1. Al7N8Sc (Cm), Ar_{i} center, an ordered alloy: DD-RSH-CAM (remark: the guest may have taken a host atom's site; this charge state isn't settled) d_NN(Ar–Al) at q = +4 2.51 Å